{"compound": "reaction RuCp2* → Ru(Cp)* + (Cp)* on Ru(0001) precovered with 3.8 NH per nm²", "system": "periodic surface cell of 1.59 square nanometres", "method": "optB88-vdW//rev-vdW-DF2", "remark": "the same calculation in rev-vdW-DF2 missed its lab check on clean surfaces' barriers; the saddle is mainly another motion than the bond's breaking", "forward barrier Ea,fwd, referenced to the adsorbed reactant [eV]": 1.60, "transition-state level on the energy profile, with the gas-phase reactant as zero [eV]": 0.72}